Simulation summary

- LaLu2Co2B2O3 (I4/mmm): DFT (PBEsol) density of states within about 0.2 eV of the Fermi level 0.290 states/eV per atom
- RuIn3 (P42/mnm): DFT (PBEsol) volume 22.0 Å³ per atom
- MgAg2C2O6 (P-3): SCAN calculated smallest direct gap 2.875 eV
- Mo₂ZnO₄ (Fd3̄m, No. 227), +0.75% [110] uniaxial strain: r2SCAN meta-GGA density of states within about 0.4 eV of the Fermi level 0.494 states/eV per atom, energy relative to the unstrained cell 0.165 meV/atom, uniaxial stress, positive in tension 0.665 GPa
- V₈CrW (C2/m, No. 12): DFT (PBEsol) lowest optical phonon at the zone centre (negative if imaginary) 132.5 cm⁻¹
- CdZrN₂ (I4₁/amd, No. 141), +1% [001] uniaxial strain: PET-OMAD-S (machine-learned potential) energy relative to the unstrained cell 0.445 meV/atom, uniaxial stress, positive in tension 1.177 GPa
- VIr₇ (P6̄m2, No. 187): PBEsol+SOC density of states within about 0.2 eV of the Fermi level 0.887 states/eV per atom
- MnAl₂PbO₆ (R3, No. 146): DFT (PBEsol) (remark: not the ground state; without LO-TO splitting) highest zone-center phonon 693 cm⁻¹
- Na₂SiSe₃ (P2₁/c, No. 14): DFT (PBEsol) electron effective mass 0.72 electron masses
- W₂Mo₂SeTe₇ (P3m1, No. 156), -1% [11̄00] uniaxial strain: HSE06 hybrid DFT calculated smallest direct gap 0.866 eV
- Ir2Rh4Al3Ga3 (Pmmm), +2.4% uniaxial strain along [100]: HSE12 calculated band gap 0.00 eV
- CaHfPb₂O₆ (F4̄3m, No. 216): r2SCAN meta-GGA onset of strong absorption (10 per μm) 4.046 eV, reflectance at 589 nm 16.49 %, refractive index at 589 nm 2.368, extinction coefficient at 589 nm 0.000, refractive index at 193 nm 2.055, extinction coefficient at 193 nm 1.204
- zincblende ZnSe (F4̄3m, No. 216), input structure in space group R3m: HSE06 hybrid DFT calculated band gap 2.47 eV; vs observed: band gap 2.82 eV
- ε-MoO₃, under biaxial strain of -1.5% in the (001) plane, other dimensions fixed: MS-B86bl median energy of the optical transitions 5.633 eV
- Ta₂NbRe₄ (C2/m, No. 12): DFT-LDA density of states within about 0.2 eV of the Fermi level 0.639 states/eV per atom
- MnGe2 (I4/mmm): HISS magnetic moment 1.28 μB per atom
- GeInGaTe₄, freestanding sheet: DFT-LDA density of states within about 0.2 eV of the Fermi level 0.312 states/eV per atom
- CdHfO₃ (R3c, No. 161), R3 ordering, 100% unlike pairs: r2SCAN meta-GGA volume 12.7 Å³ per atom
- SnSi₅C₆ (R3, No. 146): DFT-LDA calculated band gap 2.28 eV
- WTiS2Se2 (P-6m2): DFT-LDA volume 18.4 Å³ per atom
- ScIr₂Ga₄ (R3̄m, No. 166): r²SCAN+rVV10 volume 15.9 Å³ per atom
- TiTa₂GeC₄ (R3m, No. 160): DFT (PBEsol) formation energy -0.22 eV per atom
- WCo₄Pt (F4̄3m, No. 216): HSE06 hybrid DFT calculated band gap 0.00 eV
- AgCdGaTe2Se (Cc), +1.5% biaxial strain in the (100) plane: HSE06 hybrid DFT volume 30.9 Å³ per atom